r2SCAN+rVV10 run on dried amorphous SiO2, with strained, exposed Si and 1.4 free OH per nm², C atom (bonded to 3 H and C) of intact adsorbed Si(nPr)(OMe)3, coverage 0.69 per nm² (remark: one small patch, and a learned potential made the glass; the surface is metastable, as it has a lower form) finished: bond length d(C-H) = 1.09 Å, C–C bond length = 1.52 Å, height along the surface normal, measured from the adsorbate-free slab's topmost heavy atom = 2.8 Å